Simulation summary

We ran ωB97M-V/SMD//B3LYP-D4 on the ZrO2 model cluster Zr(OH)3-OZr(OH)3 at the second intermediate of its zirconium–oxygen bond cleavage by HF in aqueous medium (6 further explicit waters, etchant at 1 mol/L, a path on which the metal first binds the new group; at this point: with the bond whole and a new group other than water on the metal) and found that its WBI of the Zr–O bond to the leaving group is 0.48, its charge of the central Zr in Knizia's intrinsic atomic orbital scheme is 1.77 e, its IAO charge on the leaving O is -0.83 e and its Wiberg bond order (WBO) of the new zirconium–fluorine bond is 0.63.
When the third intermediate in the aqueous cleavage of the Zr-O bond of Zr(OH)F2-OZr(OH)3 (a cluster model of ZrO2) by H3PO4 (3 further explicit waters, etchant at 1 mol/L, a path on which the metal first binds the new group; at this point: with the bond whole and a new group other than water on the metal) is calculated with ωB97M-V/SMD//B3LYP-D4, the WBI of the Zr–O bond to the leaving group is 0.48, the charge of the central Zr in Knizia's intrinsic atomic orbital scheme is 1.83 e and the IAO charge on the leaving O is -0.82 e.
When the first intermediate in the aqueous cleavage of the Zr-O bond of ZrF3-OSi(OH)3 (a cluster model of a silicate of Zr) by H3PO4 (3 further explicit waters, etchant at 1 mol/L, a path on which the metal first binds the new group; at this point: with the bond whole and a new group other than water on the metal) is calculated with ωB97M-V/SMD//B3LYP-D4, the WBI of the Zr–O bond to the leaving group is 0.68, the charge of the central Zr in Knizia's intrinsic atomic orbital scheme is 1.85 e and the IAO charge on the leaving O is -0.98 e.
We ran ωB97M-V/SMD//B3LYP-D4 on the first transition state in the aqueous cleavage of the Zr-O bond of ZrF3-OSi(OH)3 (a cluster model of a silicate of Zr) by HF2⁻ (3 further explicit waters, etchant at 1 mol/L, a path on which the metal first binds the new group; at this point: Zr-F forms and H transfer) and found that its WBI of the Zr–O bond to the leaving group is 0.74, its charge of the central Zr in Knizia's intrinsic atomic orbital scheme is 1.86 e, its IAO charge on the leaving O is -0.97 e and its WBI of the forming Zr–F bond is 0.08.